Simulation summary

| Crystal | Space group | System | Theory | Remark | Surface energy σ [J m-2] |
|---|---|---|---|---|---|
| Hf2PdH2 | I4/mmm | (101) surface, 12.2 Å film | HSE06 | doubtful: it includes the strain energy of another functional's geometry | 1.9 |
| ilmenite ZnSnO3 (0001) | - | 18.7 Å film | rigid-ion Morse (force field) | - | 0.9 |
| Ag8Sb | I4/mmm | (100) surface, 4.3 Å film | LDA | doubtful: it includes the strain energy of another functional's geometry | 1.4 |
| hexagonal WNi3 (0001) | P6_3/mmc | 6.3 Å film | MEAM (force field) | - | 1.8 |
| TiPt | Pnma | (001) surface, 10.9 Å film | PBEsol | - | 2.2 |
| tetragonal MgZr2Ti (110) | P4/mmm | 6.4 Å film | EAM (force field) | - | 1.4 |
| tetragonal CrMn2Ga (110) | P4/mmm | 8.0 Å film | r²SCAN | doubtful | 1.9 |
| tetragonal Y4NbN5 (110) | I4 | 5.3 Å film | PBEsol | - | 1.9 |
| orthorhombic TaNb2Ru5 (100) | Pbam | 10.8 Å film | r2SCAN+SOC | doubtful: it includes the strain energy of another functional's geometry | 3.0 |
| tetragonal BaGeAs2 (110) | I-42d | 13.2 Å film | HSE06 | - | 0.4 |
| orthorhombic Pb2SeTe (100) | Pmmn | 8.8 Å film | r2SCAN+rVV10+SOC | doubtful: it includes the strain energy of another functional's geometry | 0.4 |
| CdHg2ZnS4 | I-42m | (100) surface, 8.6 Å film | SevenNet-0 (machine-learned potential) | - | 0.6 |
| K2HgCl4 | C2/m | (010) surface, 6.2 Å film | PET-OMAD-S (machine-learned potential) | - | 0.2 |
| tetragonal InAl5 (110) | P4/mmm | 10.4 Å film | LDA | doubtful: it includes the strain energy of another functional's geometry | 0.9 |
| tetragonal MnAlSi (001) | P4/nmm | 22.8 Å film | MACE-MPA-0 (machine-learned potential) | - | 1.6 |
| cubic InSnBi (110) | F-43m | 12.9 Å film | SG4 | doubtful: it includes the strain energy of another functional's geometry | 0.4 |
| tetragonal MgNiN (110) | P4/mmm | 13.2 Å film | PET-OMat-S (machine-learned potential) | - | 0.8 |
| orthorhombic Ti2VSi3 (010) | Amm2 | 3.7 Å film | r²SCAN | - | 2.3 |
| RbCo3O6 | C2/m | (010) surface, 16.8 Å film | PET-OMat-S (machine-learned potential) | - | 0.9 |
| MoSi2-type Au2Al (101) | - | 9.3 Å film | SevenNet-l3i5 (machine-learned potential) | - | 0.8 |
| monoclinic Nb2W2Mo3 (100) | C2/m | 5.0 Å film | PBEsol | - | 3.4 |
| cubic MgLaAgIn (110) | F-43m | 5.1 Å film | r2SCAN+SOC | - | 0.8 |
| SrMgPdSi2 | I-4m2 | (100) surface, 6.3 Å film | SevenNet-0 (machine-learned potential) | - | 0.8 |
| tetragonal TiRu3RhAl3 (110) | P4mm | 10.6 Å film | r²SCAN | - | 2.5 |
| CaZnIn4 | Cmcm | (110) surface, 8.6 Å film | PBEsol | - | 0.7 |
| rhombohedral TiTa2Ru4Al (11-20) | R-3m | 4.3 Å film | HSE06 | doubtful: it includes the strain energy of another functional's geometry | 2.7 |
| monoclinic Fe2Pt2Pd5 (100) | C2/m | 8.2 Å film | EAM (force field) | - | 2.2 |
| tetragonal IrPt8 (110) | I4/mmm | 5.9 Å film | HISS | doubtful: it includes the strain energy of another functional's geometry | 2.0 |
| cubic VIrCuGa (110) | F-43m | 18.9 Å film | HSE06 | doubtful: it includes the strain energy of another functional's geometry | 2.0 |
| tetragonal LiAgSO4 (100) | I-4 | 10.1 Å film | r²SCAN | - | 0.4 |
| monoclinic ScGaN2 (010) | C2/m | 7.7 Å film | PBEsol | doubtful: the cell's symmetry or starting geometry may have kept it from a lower structure | 2.5 |
| rhombohedral Ta6Nb (11-20) | R-3 | 12.3 Å film | SevenNet-0 (machine-learned potential) | - | 2.5 |